Simulation summary

Within r2SCAN on HSE06 geometries, the O_As-Te_As complex in zinc-blende gallium(III) arsenide (charge +1, spin 1/2, about C1 symmetry, nucleus: As with 4 Ga at 2.42 to 2.46 Å, 2.46 Å from the atom with the most spin) (remark: this charge is never the stable one; the isotropic part lacks core polarization; in a test radical the isotropic part was over 25% off the all-electron value) is found to have an isotropic ⁷⁵As hyperfine coupling a of 80.4 MHz and an axial ⁷⁵As hyperfine coupling b (A∥ = a + 2b) of 16.4 MHz. Within PBEsol on HSE06 geometries, As on Ge's site next to N on O's site in rutile GeO2 (P42/mnm) (charge +1, spin 1/2, about Cs symmetry, nucleus: As with 5 O at 1.81 to 1.86 Å and 1 N at 1.88 Å, part of the defect, 1.88 Å from the atom with the most spin) (remark: the isotropic part lacks core polarization; in a test radical the isotropic part was over 25% off the all-electron value) is found to have an isotropic ⁷⁵As hyperfine coupling a of -94.1 MHz and an axial ⁷⁵As hyperfine coupling b (A∥ = a + 2b) of -2.92 MHz. The As_N-Mn_Ga complex in hexagonal gallium(III) nitride (charge +2, spin 1, about C3v symmetry, nucleus: As with 1 Mn at 2.23 Å and 3 Ga at 2.32 Å, part of the defect, 2.23 Å from the atom with the most spin) was studied in r2SCAN on HSE06 geometries (remark: the isotropic part lacks core polarization; in a test radical the isotropic part was over 25% off the all-electron value), where its isotropic ⁷⁵As hyperfine coupling a equals -17.3 MHz and its axial ⁷⁵As hyperfine coupling b (A∥ = a + 2b) equals -16.9 MHz.